Task: estimate the r²SCAN+rVV10 result for monoclinic CuFe2S6 (space group P21/c).
Answer: theoretical density 4.74 g/cm3, cohesive energy per atom 4.00 eV atom⁻¹ and D(E_F) 0.333 per eV per atom

Q: What does GGA-PBE give for orthorhombic BaLaAl (space group Cmcm)?
A: The theoretical density is 4.15 g/cm3, the E_compound − E_competing phases is 89 meV atom⁻¹, the cohesive energy per atom is 3.37 eV atom⁻¹ and the D(E_F) is 1.45 per eV per atom.

Q: What does r²SCAN+rVV10 give for Ba3ZnON2 (space group P4/mmm)?
A: The theoretical density is 5.68 g/cm3, the E_compound − E_competing phases is 9 meV atom⁻¹ and the cohesive energy per atom is 4.24 eV atom⁻¹.

Q: What does r²SCAN give for monoclinic WMo7N12 (space group C2)?
A: The theoretical density is 8.53 g/cm3, the cohesive energy per atom is 5.73 eV atom⁻¹ and the D(E_F) is 0.05 per eV per atom.

Q: What does r²SCAN give for orthorhombic ErNiB4 (space group Pbam)?
A: The theoretical density is 7.93 g/cm3, the E_compound − E_competing phases is 36 meV atom⁻¹ and the D(E_F) is 0.28 per eV per atom.

Task: estimate the r²SCAN result for BaV2As2 (space group I4/mmm).
Answer: theoretical density 5.81 g/cm3, E_compound − E_competing phases -9 meV atom⁻¹, cohesive energy per atom 4.30 eV atom⁻¹ and D(E_F) 0.42 per eV per atom

Task: estimate the r²SCAN result for tetragonal GdY2Cd3 (space group P4/mmm).
Answer: theoretical density 7.08 g/cm3, E_compound − E_competing phases 2 meV atom⁻¹, cohesive energy per atom 2.96 eV atom⁻¹ and D(E_F) 0.81 per eV per atom

Task: estimate the r²SCAN result for monoclinic Cs3TlV2O6F2 (space group C2).
Answer: theoretical density 4.65 g/cm3, E_compound − E_competing phases 7 meV atom⁻¹ and cohesive energy per atom 4.79 eV atom⁻¹

Q: What does r²SCAN+rVV10 give for monoclinic lithium chlorate (space group C2/m)?
A: The theoretical density is 2.16 g/cm3, the E_compound − E_competing phases is 117 meV atom⁻¹ and the cohesive energy per atom is 3.07 eV atom⁻¹.
Experimentally, LiClO3 (phase not stated) has a density of 2.631 g/cm³ (293 K).

Task: estimate the r²SCAN result for BaB2O4 (space group I422).
Answer: theoretical density 3.27 g/cm3 and cohesive energy per atom 6.31 eV atom⁻¹
When BaB2O4 (β, R3c) is measured, the density is 3.85 g/cm³ (298 K).

Task: estimate the r²SCAN+rVV10 result for hexagonal Ba3YTe2Se3 (space group P63/mcm).
Answer: theoretical density 5.66 g/cm3, cohesive energy per atom 4.79 eV atom⁻¹ and D(E_F) 0.057 per eV per atom

Task: estimate the r²SCAN result for trigonal Ba2H3I (space group P-3m1).
Answer: theoretical density 4.71 g/cm3, E_compound − E_competing phases -13 meV atom⁻¹ and cohesive energy per atom 3.11 eV atom⁻¹

Task: estimate the optB86b-vdW result for monoclinic BiICl2 (space group C2/m).
Answer: theoretical density 4.80 g/cm3 and E_compound − E_competing phases 5 meV atom⁻¹

Task: estimate the r²SCAN result for orthorhombic ScPS (space group Cmcm).
Answer: theoretical density 3.18 g/cm3, E_compound − E_competing phases 132 meV atom⁻¹, cohesive energy per atom 4.92 eV atom⁻¹ and D(E_F) 0.17 per eV per atom

Task: estimate the GGA-PBE result for tetragonal TlNi2Se2 (space group I4/mmm).
Answer: theoretical density 7.73 g/cm3, E_compound − E_competing phases 42 meV atom⁻¹, cohesive energy per atom 3.62 eV atom⁻¹ and D(E_F) 0.97 per eV per atom

Q: What does r²SCAN give for tetragonal WRe2AlSi (space group I4mm)?
A: The theoretical density is 14.34 g/cm3, the E_compound − E_competing phases is 47 meV atom⁻¹, the cohesive energy per atom is 6.54 eV atom⁻¹ and the D(E_F) is 0.38 per eV per atom.

Q: What does GGA-PBEsol give for tetragonal LaPtAgPbSn (space group P4/nmm)?
A: The theoretical density is 10.75 g/cm3 and the D(E_F) is 0.36 per eV per atom.

Task: estimate the r²SCAN+rVV10 result for Ce(NH2)N (space group P21/m).
Answer: theoretical density 5.64 g/cm3, E_compound − E_competing phases 48 meV atom⁻¹ and cohesive energy per atom 4.63 eV atom⁻¹

Q: What does r²SCAN give for orthorhombic cesium metaarsenite (space group Pbcm)?
A: The theoretical density is 4.38 g/cm3, the E_compound − E_competing phases is -6 meV atom⁻¹ and the cohesive energy per atom is 3.93 eV atom⁻¹.

Task: estimate the GGA-PBE result for tetragonal CsRh2P2 (space group I4/mmm).
Answer: theoretical density 5.86 g/cm3, E_compound − E_competing phases -139 meV atom⁻¹, cohesive energy per atom 4.59 eV atom⁻¹ and D(E_F) 0.30 per eV per atom

Q: What does r²SCAN+rVV10 give for tetragonal CsTl3Cl4 (space group I4mm)?
A: The theoretical density is 6.23 g/cm3 and the cohesive energy per atom is 3.11 eV atom⁻¹.

Task: estimate the r²SCAN+rVV10 result for tetragonal lead fluorobromide (space group P4/nmm).
Answer: theoretical density 7.71 g/cm3, E_compound − E_competing phases -44 meV atom⁻¹ and cohesive energy per atom 3.68 eV atom⁻¹

Task: estimate the r²SCAN result for tetragonal ZrGa2 (space group P4/mmm).
Answer: theoretical density 6.66 g/cm3 and cohesive energy per atom 4.07 eV atom⁻¹

Q: What does r²SCAN+rVV10 give for CdI2-type magnesium iodide?
A: The theoretical density is 4.49 g/cm3 and the cohesive energy per atom is 2.80 eV atom⁻¹.
Experiment gives it a density of 4.496 g/cm³ (calculated X-ray density) and a cohesive energy of 2.52 eV per atom (heats of formation).

Q: What does r²SCAN give for rhombohedral Pt3P2 (space group R-3m)?
A: The theoretical density is 12.29 g/cm3, the cohesive energy per atom is 5.01 eV atom⁻¹ and the D(E_F) is 0.604 per eV per atom.